formula  case  functional  remark  ¹⁷O NMR quadrupolar coupling parameter C_Q [MHz]  quadrupolar asymmetry parameter η_Q
reduced-density amorphous InGaZnO4 (ρ = 5.53 g cm⁻³)  O atom (of a hydroxyl; neighbours In at 2.10 Å (which has 5 O), In at 2.10 Å (6 O); H at 0.990 Å; 0.99 Å from the defect) at interstitial H (charge +1; as a hydroxyl; nearest metals Ga at 2.5 Å, In at 2.7 Å, In at 2.7 Å, In at 2.8 Å and Zn at 3.1 Å)  r²SCAN  such values missed their lab check; a learned potential made the glass; the sign means little, as η is near 1  6.15  0.82